## CaY$_{2}$SnO$_{6}$ [R-3]
DFT-r2SCAN results
E above hull: 99 meV per atom
E$_{coh}$: 6.16 eV/atom
theoretical density: 5.11 g/cm3
formation energy with SOC: -3.090 eV/atom

## Sc$_{3}$SiSe$_{2}$ [Immm]
DFT-r2SCAN results
unscreened free-electron (Drude) plasma energy: 3.93 eV
smallest eigenvalue of the unscreened plasma frequency tensor: 3.65 eV
lowest bulk plasmon energy: 17.81 eV
total solar absorptance of an opaque surface: 59 %
daylight transmission at 10 nm thickness: 38 %
hyperbolic window width: 0.00 eV

## Au$_{2}$ZrGa [Fm-3m]
DFT-r2SCAN results
DOS at the Fermi level (SOC included): 0.30 per eV per atom

## Pt$_{2}$Si$_{3}$ [P6$_{3}$/mmc]
DFT-r2SCAN results
theoretical density: 9.91 g/cm3